First-principles data

Calculations on an ordered monolayer of the phosphonic acid C7H9O3P (R-PO(OH)2 → RPO3H* + H*, R = benzyl, H* on a surface anion) on bare GaN(10-10) with BEEF-vdW on rev-vdW-DF2 geometries (remark: this kind of calculation missed its lab check; at one density or more, protons moved, so the layer isn't quite the equation's product) yield a packing density with the lowest energy per molecule among 2.43, 3.04 and 4.06 of 2.43 molecules/nm².
Calculations on the reaction Ni(acac)* → Ni* + acac* on Al-terminated NiAl(100) (acac: acetylacetonate) with harmonic transition-state theory on optB88-vdW//rev-vdW-DF2 (remark: the same calculation in rev-vdW-DF2 missed its lab check on barriers; the saddle is mainly another motion than the bond's breaking) yield a log10 k<sub>f</sub>(200 °C) in s⁻¹ of 10.2, a log10 k<sub>f</sub>(300 °C) in s⁻¹ of 10.7, a log10 k<sub>f</sub>(400 °C) in s⁻¹ of 11.0 and a lg(k<sub>rev</sub>/s⁻¹) at 300 °C, site-normalised, unit coverages of 6.7.
Calculations on the B<sub>Si</sub>–Cu<sub>i</sub> complex in alpha-quartz silica (M<sub>tot</sub> = 0 μ_B at q = 0, M<sub>tot</sub> = 1 μ_B at q = -1) with r2SCAN (remark: one charge is never the lowest (negative U); the carrier changes its orbital on the way; from an extrapolated curve; such barriers missed their lab check, and real ones can be far lower) yield a ΔE<sub>b</sub> for electron capture, q = 0 (classical, from potential energy curves along the configuration coordinate) of 0.51 eV, a non-radiative electron-capture barrier by Marcus theory, starting from charge state 0 of 0.44 eV and an activation barrier for capture of a hole at charge -1, Marcus model of 1.03 eV.
Calculations on the reaction Sc(MeCp)3* → Sc(cyclo[C(CH2)CHCHCHCH])(MeCp)2* + H* on Sc/Si-terminated ScSi(010) (axes c < a < b) with optB88-vdW//rev-vdW-DF2 (remark: this method puts whole depositions too far uphill; an adsorbed state has a lower form, perhaps behind a barrier; an adsorbate's ring lies on the surface, and has nearly left its metal) yield a reaction energy at infinite separation of the adsorbed species of -1.14 eV.
Calculations on the gas-phase ligand exchange W((CH3)3CN)2(N(CH3)2)2 + AlH3 → WH((CH3)3CN)2(N(CH3)2) + AlH2(N(CH3)2) with ωB97X-D3(BJ) yield an entropy of reaction at 298 K and 1 bar of 18.5 J/(mol K) and a change in zero-point energy on reaction of 9.1 kJ/mol.
Calculations on a Si atom (bonded to 4 O at 1.58 to 1.73 Å; 2.6 Å from the defect's centre; 0.7 Å into the amorphous SiO2 from the interface) at an O vacancy (charge +2; 1.9 Å into the amorphous SiO2 from the interface) in a stack of interface model of monoclinic HfO<sub>2</sub>(001) on a-SiO<sub>2</sub> with HSE06 ΔSCF (remark: atoms' shifts narrowly missed their lab check; one small model of the interface; includes a wider rearrangement of the stack; the frozen core made Si's shifts 12% too large in test molecules; not converged with the cell's size) yield a ΔE<sub>B</sub>(Si 2p) referenced to the average line position inside the a-SiO<sub>2</sub> layer without the defect of -0.14 eV.
Calculations on an Al atom (bonded to 4 O at 1.75 to 1.84 Å; 2.2 Å from the defect's centre; 4.1 Å into the amorphous Al2O3 from the interface at the Ga face (0001) of Al0.25Ga0.75N) at an O vacancy (charge +2; 3.6 Å into the amorphous Al2O3 from the interface at the Ga face (0001) of Al0.25Ga0.75N) in a stack of Al<sub>2</sub>O<sub>3</sub>/Al<sub>0.25</sub>Ga<sub>0.75</sub>N(0001) stack with PBEsol ΔSCF on HSE06 geometries (remark: atoms' shifts narrowly missed their lab check; one small model of the interface; the glass has partly ordered; includes a wider rearrangement of the stack; the frozen core made Al's shifts 12% off in test molecules; includes this model's interface dipole) yield an Al 2p core-level shift relative to the mean binding energy inside defect-free Al<sub>0.25</sub>Ga<sub>0.75</sub>N of 2.44 eV, an initial-state contribution to the Al 2p core-level shift relative to the mean line position inside defect-free Al<sub>0.25</sub>Ga<sub>0.75</sub>N of 1.77 eV and an Al 2p core-level shift due to final-state screening, measured from the interior average of the Al<sub>0.25</sub>Ga<sub>0.75</sub>N with the defect absent of 0.67 eV.
With r2SCAN ΔSCF on HSE06 geometries, we obtain for a Ga atom (bonded to 3 N at 1.98 to 2.00 Å; 0.0 Å from the defect's centre; 0.8 Å into the GaN from the interface at the Ga face (0001) of GaN) at a Ga dangling bond (backed by three N) (charge 0; spin moment 1 μB; 0.8 Å into the GaN from the interface at the Ga face (0001) of GaN) in a stack of Al<sub>2</sub>SiO<sub>5</sub>/GaN(0001) stack (remark: atoms' shifts narrowly missed their lab check; one small model of the interface; the mean of any spin-split line) a Ga 2p core-level shift relative to the mean binding energy inside defect-free GaN of -0.21 eV.
With PBEsol on HSE06 geometries, we obtain for the Mg<sub>Hf</sub>–N<sub>O</sub> complex in polar orthorhombic hafnia (Pca2<sub>1</sub>) (charge +2, spin 1/2, on the O site with 3 Hf at a mean 2.10 Å, about C1 symmetry, nucleus: O with 1 N at 1.36 Å, 2 Hf at 2.24 to 2.39 Å and 1 Mg at 2.36 Å, 1.36 Å from the atom with the most spin) (remark: the electron may be partly the host's own) an isotropic hyperfine interaction with the oxygen-17 nucleus of -10.7 MHz, an A<sub>dip</sub>(¹⁷O) (A∥ = A<sub>iso</sub> + 2A_dip) of -24.4 MHz, an oxygen-17 quadrupole coupling constant (QCC) of -11.8 MHz and a N↑ − N↓ in the atom's Voronoi cell of 0.141 electrons.
With PW6B95-D3(BJ)//ωB97X-D3(BJ), we obtain for the gas-phase ligand exchange Ir(EtCp)(cod) + AlH3 → IrH(cod) + AlH2(EtCp) (cod: 1,5-cyclooctadiene) (remark: not checked against measurements; one step's saddle wasn't found in DFT) an enthalpy change at 298 K from the separated reactants to the singlet activated complex of step 1 of 2 of 23.1 kJ/mol.
Calculations on the N<sub>O</sub>–H<sub>i</sub> complex in InGaZnO<sub>4</sub> (IGZO) (P2/m) (cation-ordered structure, O site coordinated by 2 Ga + 2 Zn, average distance 2.03 Å, total magnetic moment 1 μB for q = +1 and 0 μB for q = 0, metastable configuration for q = +1) with HSE06 (remark: one charge is never the lowest (negative U); the pair isn't bound at some charges; such energies were too low in their lab check) yield a vertical transition energy for radiative electron capture, initial charge state +1 of 2.05 eV and a vertical absorption energy for exciting a valence band electron to the defect at charge +1 of 0.97 eV.
Calculations on the third transition state in the aqueous cleavage of the Ge-Ge bond of Ge(OH)2-Ge on an edge of a ten-atom cage cut from germanium and capped with H, as on a (100) face (a cluster model of germanium) by OH⁻ (3 further explicit waters, etchant at 1 mol/L, associative path; at this point: H transfer) with B3LYP-D4/C-PCM yield a d(Ge–Ge) for the bond to the leaving group of 4.071 Å and a magnitude of the unstable-mode frequency of 1290 cm^-1.
Calculations on an O vacancy near the interface of amorphous La2O3 on amorphous HfO2 (4.3 Å into the amorphous HfO2 from interface 1, at a site bonded to 3 Hf) with TASK (remark: one site in one model; a nearby site is lower; a lower state of another sort isn't counted; includes a wider rearrangement of the stack; a lower structure may be missing; the same calculation in HSE06 missed its lab check) yield an effective correlation energy U_eff at charge state +1 of 1.19 eV.
With r2SCAN+rVV10, we obtain for the band of the O-H stretch of OH bonded to two Al (the higher in wavenumber of 2 such; 3 modes per cell) at the reacting site before the step O-H* + SiPh(OMe)3 → O-SiPh(OMe)2* + MeOH on hydroxylated α-Al2O3(0001), with 15.3 bridging OH per nm² (1.4 nm² cell) (remark: such values missed their lab check in r2SCAN+rVV10) an intensity-weighted average harmonic wavenumber of 3865 cm^-1, an anharmonic vibrational frequency in the Morse approximation of 3678 cm^-1 and a harmonic frequency of the deuterated isotopologue (D replacing H) of 2813 cm^-1.
Calculations on the C<sub>N</sub>–C<sub>N</sub> complex in sinoite (disilicon dinitride oxide) (lowest-energy configuration for each charge state) with r2SCAN (remark: one charge would lose its carrier to a band; not checked against measurements) yield a trap level E<sub>t</sub> − E<sub>v</sub> (2+/0) of -0.17 eV, a pressure derivative of the (+2/0) level position above the valence-band maximum of 21 meV/GPa and a ∂(E<sub>CBM</sub> − ε(+2/0))/∂P of 46 meV/GPa.
Calculations on a single aluminum atom adsorbed on a suspended SnO monolayer with HSE06 (remark: the defect holds the carrier little better than the perfect sheet does; the same atoms are lower as another defect; such values missed their lab check) yield a trap level E<sub>t</sub> − E<sub>v</sub> (2+/1+) of -0.09 eV, a trap depth E<sub>c</sub> − E<sub>t</sub> (2+/1+) of 4.08 eV and a charge-state transition energy E(+2/+1) on the absolute vacuum scale of -6.19 eV.
With HSE06, we obtain for the N<sub>O</sub>–V<sub>In</sub> complex in bixbyite indium(III) oxide (Ia-3) (charge +1, spin 1/2, on the In site with 6 O at a mean 2.19 Å, about C1 symmetry, nucleus: In with 6 O at 2.11 to 2.39 Å, 3.55 Å from the atom with the most spin) (remark: this charge is never the stable one; the isotropic part lacks core polarization) a principal ¹¹⁵In hyperfine coupling constant of smallest magnitude of 13.2 MHz, an intermediate-magnitude principal value of the ¹¹⁵In hyperfine tensor of 13.2 MHz and a largest-magnitude principal value of the ¹¹⁵In hyperfine tensor of 17.6 MHz.
With LAK on r2SCAN geometries, we obtain for an O atom (bonded to 1 In and 2 Ga; 3.92 Å from the defect) at an O vacancy holding one H (charge -1; as H on metal; the missing O was bonded to 1 In and 2 Ga; nearest metals In at 1.8 Å, Ga at 2.0 Å, Ga at 2.2 Å, Ga at 3.3 Å and Ga at 3.5 Å) in amorphous indium gallium oxide with an atomic In:Ga ratio of 1:5 (remark: such values missed their lab check; a learned potential made the glass; metals trap two of the electrons, and in HSE06 such forms are almost never as stable as charge +1) a ¹⁷O quadrupolar coupling constant C_Q of 4.59 MHz.
Calculations on N<sub>O</sub> in cubic yttria (Ia-3) (M<sub>tot</sub> = 2 μ_B at q = +3, M<sub>tot</sub> = 1 μ_B at q = +2) with r2SCAN (remark: it has rearranged away from the named sites; one charge is never the lowest (negative U); from an extrapolated curve; such values missed their lab check) yield a Franck–Condon relaxation energy in charge state +3 after a vertical transition from charge state +2 of 1.05 eV and a Huang–Rhys factor S for relaxation in charge state +3 from the geometry of charge state +2 of 25.
Calculations on the Al<sub>La</sub>–H<sub>i</sub> complex in hexagonal lanthana (P-3m1) (charge +1, C1 but nearly Cs symmetry, atom: the defect's H, with 1 O and 3 La as neighbours) with r2SCAN yield a highest single-atom vibrational wavenumber with all other atoms frozen of 3476 cm^-1, a middle principal Einstein frequency of the atom with the rest of the lattice held fixed of 790 cm^-1 and a single-atom vibrational frequency in the softest direction with all other atoms frozen of 614 cm^-1.
Calculations on Sb-site-doped GaSb (F-43m) with 2.7×10²⁰ Se atoms per cm³ (1.56% of that sublattice) (periodic impurity array (q = 0), undoped r2SCAN+rVV10 latt. params., w/o SOC) with r2SCAN (remark: not checked against measurements) yield a number of delocalised electrons contributed per dopant of 1.
With r2SCAN, we obtain for an O vacancy with added H near the interface of amorphous Al2O3 on β-Ga2O3(-201) (3.3 Å into the β-Ga2O3 from interface 1) (remark: one site in one model; not checked against measurements) a passivation reaction energy (negative if exothermic) exchanging atoms with H2 molecules (Fermi level at mid-gap of β-Ga2O3) of -0.52 eV.
Calculations on a Ga atom (bonded to 4 O; 3.58 Å from the defect) at an O vacancy holding one H (charge -1; as H on metal; the missing O was bonded to 4 Zn; nearest metals Zn at 1.6 Å, Zn at 1.8 Å, Zn at 1.8 Å, Zn at 2.3 Å and Zn at 3.1 Å) in amorphous In-Ga-Zn oxide (In:Ga:Zn = 1:3:6) with r2SCAN (remark: not checked against measurements; a learned potential made the glass; metals trap two of the electrons, and in HSE06 such forms are almost never as stable as charge +1; without the cell's charged background, about 0.2 eV higher per unit of positive charge; with the core hole its sign may differ) yield a Ga 1s binding energy shift without final-state effects, relative to the Ga average in the defect-free film of 0.27 eV and an initial-state chemical shift of the Ga 1s XPS binding energy from the same atom's defect-free value of -0.06 eV.
With transition-state theory on r2SCAN+rVV10, we obtain for a single Ir adatom on Ir(110)-(1×2), with missing rows (remark: this method missed its lab check on barriers; the prefactor is assumed, and may be tenfold off) a surface-diffusion hop rate per path, second-lowest-barrier direction, 25 °C of 2.9e-14 s⁻¹, a surface-diffusion hop rate per path, second-lowest-barrier direction, 100 °C of 4.2e-09 s⁻¹, a surface-diffusion hop rate per path, second-lowest-barrier direction, 250 °C of 0.0031 s⁻¹ and a surface-diffusion hop rate per path, second-lowest-barrier direction, 400 °C of 5.7 s⁻¹.